First-principles data

According to LDA, Sc-substituted wurtzite GaN (16.7% cation-site substitution) (stress-free, one quasi-random Ga40Sc8N48 cell, single domain) (remark: not checked against measurements) has an elastic constant C11 of 319 GPa, an elastic constant C12 of 144 GPa, an elastic constant C13 of 120 GPa, an elastic constant C33 of 312 GPa and an elastic constant C44 of 83 GPa.

According to PBEsol, Ge-substituted Pca2₁ Hf0.5Zr0.5O2, 6.25% of cation sites ((111) film at -2% biaxial strain, one quasi-random Hf15Zr15Ge2O64 cell, single domain, axis 1 the long one and 3 along the polarization as counted from fluorite) (remark: not checked against measurements) has an elastic constant C11 of 345 GPa, an elastic constant C22 of 375 GPa, an elastic constant C33 of 377 GPa, an elastic constant C23 of 131 GPa, an elastic constant C13 of 113 GPa and an elastic constant C12 of 138 GPa.

At the r²SCAN+rVV10 level, Gd,Si-codoped polar orthorhombic (Pca2_1) HfO2 with Gd on 6.25% and Si on 3.12% of the cation sites and compensating vacancies on 1.56% of the O sites (stress-free, one quasi-random Hf29Gd2SiO63 cell, single domain, axis 1 the long one and 3 along the polarization as counted from fluorite) (remark: not checked against measurements) shows an elastic constant C11 of 353 GPa, an elastic constant C22 of 383 GPa, an elastic constant C33 of 389 GPa, an elastic constant C23 of 129 GPa, an elastic constant C13 of 118 GPa and an elastic constant C12 of 139 GPa.

According to r²SCAN+rVV10, wurtzite AlN with Li on 8.33% of the cation sites and Ti on 16.7% of the cation sites (stress-free, one quasi-random Al36Ti8Li4N48 cell, single domain) (remark: not checked against measurements) has an elastic constant C11 of 334 GPa, an elastic constant C12 of 134 GPa, an elastic constant C13 of 116 GPa, an elastic constant C33 of 258 GPa and an elastic constant C44 of 103 GPa.